Cs<sub>2</sub>GeClBr<sub>3</sub> [Immm, #71] | r²SCAN (remark: doubtful) | reflectance at 589 nm 16.69 % | extinction coefficient at 589 nm 0.548
infinite-layer CaFeO<sub>2</sub> [P4/mmm, #123] | r²SCAN (remark: doubtful: two programs disagree under PBEsol) | reflectance at 589 nm 17.55 % | extinction coefficient at 589 nm 0.859 | extinction coefficient at 193 nm 0.767
PbSnSTe [I-4m2, #119] | GGA-PBEsol | reflectance at 589 nm 64.78 % | refractive index at 589 nm 4.726 | extinction coefficient at 589 nm 4.570 | refractive index at 193 nm 1.293 | extinction coefficient at 193 nm 1.804
ZrNbCN [Pmma], +1% biaxial strain in the (001) plane, other dimensions held | GGA-PBEsol | reflectance at 589 nm 35.95 % | refractive index at 589 nm 2.476 | extinction coefficient at 589 nm 1.839 | refractive index at 193 nm 2.104 | extinction coefficient at 193 nm 2.259
TiNb<sub>3</sub>Se<sub>8</sub> [P-3m1, #164] | rev-vdW-DF2 | reflectance at 589 nm 27.01 % | refractive index at 589 nm 2.319 | extinction coefficient at 589 nm 1.301 | refractive index at 193 nm 1.622 | extinction coefficient at 193 nm 1.785
cubic TiS2 [Fd-3m], +2.25% shear strain between [001] and [110] | r²SCAN | reflectance at 589 nm 43.62 % | refractive index at 589 nm 2.558 | extinction coefficient at 589 nm 2.343 | refractive index at 193 nm 0.984 | extinction coefficient at 193 nm 1.780 [observed: unstrained TiS2 (P-3m1): refractive index 3.79 (at 589 nm, only one index listed)]
La<sub>2</sub>Ni<sub>4</sub>CuSi<sub>3</sub> [P-4m2, #115], (110) in-plane biaxial strain of -1.5% | LAK | reflectance at 589 nm 51.40 % | refractive index at 589 nm 2.610 | extinction coefficient at 589 nm 2.906 | refractive index at 193 nm 1.708 | extinction coefficient at 193 nm 2.034
Cd<sub>3</sub>PbS<sub>3</sub>Se [P4/mmm, #123], constrained to the Cd<sub>3</sub>HgS<sub>3</sub>Se lattice | GGA-PBEsol | reflectance at 589 nm 41.90 % | refractive index at 589 nm 4.318 | refractive index at 193 nm 1.264 | extinction coefficient at 193 nm 1.904
MgPt<sub>5</sub>Sn [P4/mmm, #123] | r²SCAN | reflectance at 589 nm 61.04 % | refractive index at 589 nm 3.297 | extinction coefficient at 589 nm 3.923 | refractive index at 193 nm 1.404 | extinction coefficient at 193 nm 1.655
La<sub>3</sub>NiAl<sub>3</sub>Ge<sub>2</sub> [P-62m, #189] | GGA-PBEsol | reflectance at 589 nm 57.45 % | refractive index at 589 nm 3.792 | extinction coefficient at 589 nm 3.561 | refractive index at 193 nm 1.108 | extinction coefficient at 193 nm 2.193
CaCo<sub>7</sub>O<sub>12</sub> [Im-3, #204] | GGA-PBEsol (remark: not the ground state) | reflectance at 589 nm 47.34 % | refractive index at 589 nm 2.423 | extinction coefficient at 589 nm 2.586 | refractive index at 193 nm 1.245 | extinction coefficient at 193 nm 1.262
Hf<sub>2</sub>Ni<sub>4</sub>ZnGa [P-3m1, #164], +1.6% uniaxial deformation along [1-100] | r²SCAN | reflectance at 589 nm 47.02 % | refractive index at 589 nm 2.621 | extinction coefficient at 589 nm 2.584 | refractive index at 193 nm 1.390 | extinction coefficient at 193 nm 2.210